When AgCuSc2O4 in R-3m is calculated with r²SCAN+rVV10, the magnetic moment per atom is 0.00 μ_B/atom.

We ran r²SCAN on Ba5BiMo4O8F21 in P1 and found that its ρ_calc is 5.11 g/cc, its energy above the lowest-energy combination of other phases is 23 meV/atom and its cohesive energy per atom is 5.10 eV/atom.